Q: What does r²SCAN+D4 give for GaTeBr in Pnnm, No. 58?
A: The energy to give off solid Br is 1.12 eV per Br atom and the mass that the first step gives off as Br is 19.2 %.

Q: What does r²SCAN+rVV10 give for orthorhombic caesium lead bromide in Pnma, No. 62 (remark: the crystal is unstable)?
A: The energy to give off solid Br is 1.62 eV per Br atom.

Task: estimate the r²SCAN+rVV10 result for CsZnBr3 in Pm-3m, No. 221 (remark: the crystal is unstable).
Answer: energy to give off solid Br 1.14 eV per Br atom

Task: estimate the r²SCAN+rVV10 result for cesium tetrabromopalladate in Cmce, No. 64.
Answer: energy to give off solid Br 0.73 eV per Br atom and mass that the first step gives off as Br 23.1 %

Task: estimate the r²SCAN+rVV10 result for caesium bismuth bromide in P-3m1, No. 164.
Answer: energy to give off solid Br 1.20 eV per Br atom and mass that the first step gives off as Br 15.6 %

Task: estimate the rev-vdW-DF2 result for Y2SeBr3 in Imm2, No. 44 (remark: the crystal is unstable).
Answer: energy to give off solid Br 1.57 eV per Br atom

Q: What does rev-vdW-DF2 give for vacancy-ordered double perovskite cesium hexabromozirconate?
A: The energy to give off solid Br is 2.02 eV per Br atom.

Task: estimate the r²SCAN+rVV10 result for NbTeBr3 in P2/c.
Answer: energy to give off solid Br 0.83 eV per Br atom and mass that the first step gives off as Br 11.6 %

Q: What does r²SCAN+rVV10 give for dipotassium tetrabromopalladate in P4/mmm, No. 123?
A: The energy to give off solid Br is 0.66 eV per Br atom and the mass that the first step gives off as Br is 31.7 %.

Q: What does r²SCAN give for vacancy-ordered double perovskite cesium palladium(IV) bromide in Fm-3m, No. 225 (species: Br, start: crystal)?
A: The energy to give off solid Br is 0.43 eV per Br atom and the mass that the first step gives off as Br is 9.4 %.

Task: estimate the r²SCAN+rVV10 result for Sr5SnBr6 in C2/m, No. 12 (remark: the crystal is unstable).
Answer: energy to give off solid Br 3.49 eV per Br atom